Calculated properties

r²SCAN+U gives the (01-12) surface plane of rhombohedral BiFeMnO<sub>6</sub>Sr (R3, no. 146) a surface formation energy of 1.0 J m⁻².

r²SCAN gives the (001) surface plane of monoclinic Zn<sub>5</sub>Cr<sub>2</sub>N<sub>7</sub> (zinc chromium nitride) (Cc, no. 9) a surface formation energy of 1.4 J m⁻².

r²SCAN predicts that the (11-1) surface plane of monoclinic MgMn<sub>2</sub>N<sub>2</sub> (magnesium manganese nitride) (C2/m, no. 12) has a surface formation energy of 1.7 J m⁻².

r²SCAN predicts that the (20-23) surface plane of hexagonal MoRe<sub>3</sub>C<sub>2</sub> (molybdenum rhenium carbide) (P-6m2, no. 187) has a surface formation energy of 3.7 J m⁻².

r²SCAN predicts that the (0001) surface plane of hexagonal FeIr<sub>2</sub>B (iron iridium boride) (P6<sub>3</sub>/mmc, no. 194) has a surface formation energy of 2.5 J m⁻².

r²SCAN+rVV10 gives the (0001) surface plane of rhombohedral Ag<sub>2</sub>BiIO<sub>6</sub> (R-3, no. 148) a surface formation energy of 0.8 J m⁻².

r²SCAN gives the (010) surface of ScSbO4 (Cmmm) a surface formation energy of 0.8 J m⁻².

r²SCAN predicts that the (110) surface of Na4CdOF4 (P4/nmm) has a surface formation energy of 0.5 J m⁻².

r²SCAN gives the (021) surface plane of orthorhombic Mo<sub>2</sub>Re<sub>2</sub>H<sub>3</sub> (molybdenum rhenium hydride) (Pbam, no. 55) a surface formation energy of 2.5 J m⁻².

r²SCAN gives the (10-17) surface of MgB2N2 (R-3m) a surface formation energy of 0.6 J m⁻².

r²SCAN predicts that the (201) surface plane of tetragonal LaMoN<sub>3</sub> (lanthanum molybdenum nitride) (P4mm, no. 99) has a surface formation energy of 1.2 J m⁻².

r²SCAN predicts that the (101) surface of FeN (P42/mmc) has a surface formation energy of 1.0 J m⁻².

r²SCAN predicts that the (02-21) surface plane of rhombohedral V<sub>12</sub>Cu<sub>3</sub>Ga<sub>5</sub>N<sub>4</sub> (vanadium copper gallium nitride) (R3, no. 146) has a surface formation energy of 2.5 J m⁻².

r²SCAN predicts that the (331) surface of Cs2O (Fm-3m) has a surface formation energy of 0.1 J m⁻².

r²SCAN gives the (010) surface of Al5B3C6 (Cm) a surface formation energy of 1.6 J m⁻².

r²SCAN+U predicts that the (001) surface of NaFe2CrOF8 (Pnma) has a surface formation energy of 0.8 J m⁻².

r²SCAN+rVV10 predicts that the (311) surface plane of cubic As<sub>7</sub>In<sub>8</sub>Sb (F-43m, no. 216) has a surface formation energy of 0.8 J m⁻².

r²SCAN gives the (131) surface plane of monoclinic V<sub>4</sub>Mn<sub>2</sub>C<sub>5</sub> (vanadium manganese carbide) (C2/m, no. 12) a surface formation energy of 1.8 J m⁻².

r²SCAN gives the (100) surface plane of orthorhombic Hf<sub>3</sub>Ta<sub>2</sub>Al<sub>2</sub>Si (hafnium tantalum aluminum silicide) (Cmcm, no. 63) a surface formation energy of 2.5 J m⁻².

r²SCAN gives the (100) surface of Co20Al3B6 (Fm-3m) a surface formation energy of 2.6 J m⁻².

r²SCAN gives the (100) surface plane of cubic AlMnORuZr<sub>3</sub> (F-43m, no. 216) a surface formation energy of 2.1 J m⁻².

r²SCAN gives the (103) surface plane of orthorhombic intermetallic TaPtCu (Pnma, no. 62) a surface formation energy of 2.0 J m⁻².

r²SCAN+U gives the (210) surface plane of cubic nickel orthotitanate (Ni<sub>2</sub>TiO<sub>4</sub>) (Fd-3m, no. 227) a surface formation energy of 1.7 J m⁻².

r²SCAN predicts that the (201) surface plane of monoclinic Zr<sub>2</sub>Nb<sub>2</sub>C<sub>3</sub> (zirconium niobium carbide) (C2/m, no. 12) has a surface formation energy of 2.4 J m⁻².